DFT results

o-hafnium dioxide [Pca2_1], Ta_Hf–Mg_Hf pair, charge 0, spin 1/2, about C1 symmetry, nucleus: O with 2 Hf at 1.99 to 2.08 Å and 1 Mg at 2.14 Å, 2.66 Å from the atom with the most spin by r2SCAN on HSE06 geometries (remark: this charge is never the stable one; the electron may be partly the host's own; in a test radical the isotropic part was over 25% off the all-electron value) → Fermi contact hyperfine coupling a_iso of ¹⁷O -10.1 MHz, ¹⁷O anisotropic HFCC A_aniso (A∥ = A_iso + 2A_aniso) -10.2 MHz
β-Si3N4(0001) facet functionalized with F at 6.0/nm² and NH at 6.0/nm², reaction Si* + F* + H(Me2amd)(g) → Si(Me2amd)* + HF(g) (Me2amd = N,N'-dimethylacetamidinate) at a top Si atom (originally bonded to 3 N and 1 F), 1.50 nm² cell by rev-vdW-DF2//r2SCAN+rVV10 (remark: not checked against measurements) → reaction energy of the ligand uptake step 1.00 eV
Hf(CH2)(CH3)Cp2 adsorbed on Hf/N-terminated HfN(100) by rev-vdW-DF2 (remark: this method missed its lab check) → formation energy referenced to solid Hf and gas-phase CH4 and H2 9.85 eV
anatase TiO2(101) without adsorbates, reaction ZrCl4 → ZrCl3* + Cl* (dissociative adsorption), 1.16 nm² cell by r2SCAN+rVV10 (remark: this method missed its lab check on barriers; a higher saddle may lie on the way) → barrier height ΔE‡ referenced to the adsorbed reactant state 0.99 eV, transition-state energy relative to the separated reactants -1.68 eV, reverse barrier 0.21 eV
the reaction SiH4* + Cl* → SiH3* + HCl* on Si-terminated TaSi2(10-12) precovered with 9.2 Cl per nm², 1.53 nm² cell by RPBE//rev-vdW-DF2 (remark: the surface itself rearranges; an adsorbed state may be short-lived; the layer rearranges into a higher form than its reference, and a lower one may exist; the layer has a lower arrangement that the search missed; the barrier may be too high, as the path starts above the reactants' lowest state; may include a further rebuilding of the surface; the layer is metastable; only an estimate, as no saddle converged) → activation energy E_a (reference: reactants adsorbed separately) 4.11 eV
first transition state in the aqueous cleavage of the Hf-O bond of Hf(OH)3-OAl(OH)2(H2O) (a cluster model of doped or mixed HfO2) by H2O2 (keeping its O-O bond), 3 further explicit waters, etchant at 1 mol/L, a path on which the metal first binds the new group; at this point: Hf-O forms by ωB97M-V/SMD//B3LYP-D4 → Wiberg bond index of the forming Hf–O bond 0.09
gas-phase protolysis Nb((CH3)3CN)(N(CH3)2)3 + H2O2 → Nb((CH3)3CN)(N(CH3)2)2(OOH) + HN(CH3)2 by ωB97M-V//ωB97X-D3(BJ) → quantum tunnelling correction factor at 100 °C from the Eckart model for the highest transition state 1, quantum tunnelling correction factor at 200 °C from the Eckart model for the highest transition state 1, quantum tunnelling correction factor at 300 °C from the Eckart model for the highest transition state 1, quantum tunnelling correction factor at 400 °C from the Eckart model for the highest transition state 1
amorphous In-Ga-Zn-O (In:Ga:Zn = 4:1:1), O atom (bonded to 4 In at 2.11 to 2.50 Å), defect-free, quenched sample 6 by r2SCAN with semicore states (remark: such values missed their lab check; a learned potential made the glass) → C_Q (e²qQ/h) of ¹⁷O 1.86 MHz
NbOI2-type phase of monolayer NbOI2, at -2% strain along the halogen-bridged axis with the other axis held, relaxed from a polar start by r2SCAN+rVV10 (remark: not checked against measurements) → theoretical energy band gap 1.17 eV
an O vacancy with added H near the interface of SiO2 on the polar faces of 4H-SiC, 0.7 Å into the amorphous SiO2 from interface 2, the C face, (000-1), of 4H-SiC against SiO2 by HISS (remark: one site in one model; shallow levels aren't counted) → equilibrium defect charge at E_F − E_V = 0, referenced to the 4H-SiC valence band 1 e, equilibrium charge state at E_F = E_C in 4H-SiC -1 e
Ge(100)-2×1 saturated with one SH and one H per dimer (SH groups aligned on one side of the row), band of the Ge-S stretch of SH bonded to Ge (2 modes per cell) at the reacting site before the step S-H* + SiMe3(NMe2) → S-SiMe3* + HNMe2, 1.3 nm² cell by PBEsol (remark: not checked against measurements; rough, from few k-points) → IR band intensity per simulation cell (sum over both field directions parallel to the surface) 12 km/mol
rutile stannic oxide, Cd_Sn center, net spin 2 μB at charge 0 and 1 μB at charge -1 by HSE06 → ΔQ in the one-dimensional configuration coordinate diagram (0/-1) 1.31 amu^½ Å, maximum displacement of any atom between the q = 0 and q = -1 geometries 0.07 Å